Ca6Ir2Ge (I4/mcm) / r2SCAN meta-GGA / largest atomic moment 0.15 μB / magnetisation 0.05 T / size of the spin polarisation at Fermi level 3 % / lead of parallel spins over the best other order 33 meV per magnetic atom
PdCoFe2 (R-3m) / r2SCAN meta-GGA / largest atomic moment 3.22 μB / magnetisation 1.92 T / size of the spin polarisation at Fermi level 70 % / lead of parallel spins over the best other order 37 meV per magnetic atom